Computed values

formula, space group, case, functional, remark, result
LaPbSbO6, "P312, No. 149", on the lattice of LaSnSbO6, DD-r2SCANH, -, computed band gap E_g 5.14 eV
Sc3Pd2Mg, P4/mmm, on the lattice of Sc3Pd2Zn, vdW-DF3-opt1, "doubtful: the average over energy may be far from the value at the Fermi level itself, and can even change the other way", mean density of states in a window of roughly ±0.2 eV centred on E_F 0.707 states/eV per atom
YCoIn2, "Cmcm, No. 63", -, LDA, doubtful: it includes the strain energy of another functional's geometry, formation energy per atom -0.39 eV atom⁻¹
K3Sb, P63/mmc, -, PBEsol, -, c33 28.93 GPa; c44 4.93 GPa; polycrystalline Poisson's ratio ν (Hill average) 0.277; polycrystalline longitudinal sound velocity 3.054 km s⁻¹; v_t (polycrystal) 1.697 km s⁻¹; Debye temperature from elastic constants 162.0 K
Au8OF6, "R-3, No. 148", -, PBEsol, -, c33 107.8 GPa; c44 6.25 GPa; polycrystalline Poisson's ratio ν (Hill average) 0.461; polycrystalline longitudinal sound velocity 2.973 km s⁻¹; v_t (polycrystal) 0.803 km s⁻¹; Debye temperature from elastic constants 110.1 K
ZrTiTe4, C2/m, at 1 GPa, r2SCAN+D3(BJ), without LO-TO splitting, maximum zone-center phonon frequency (no LO-TO splitting) 254 1/cm
Ba2SrIn, "P4/mmm, No. 123", -, LDA, -, computed band gap E_g 0.00 eV
ScCoIr2B2, "Cccm, No. 66", -, PBEsol, -, mean atomic volume 11.9 Å3/atom
BaSrPtGe, R3m, -, HSE06, without LO-TO splitting, maximum zone-center phonon frequency (no LO-TO splitting) 176 1/cm
Ca4RuN4, P-1, -, r²SCAN, -, minimum optical phonon frequency ω_min at the Γ point (imaginary modes negative) 122.5 1/cm
MgAl2Se4, "I-4, No. 82", -, r2SCAN+D3(BJ), -, formation energy per atom -1.16 eV atom⁻¹
Rb3AgI2, "Immm, No. 71", -, r²SCAN, -, mean atomic volume 49.9 Å3/atom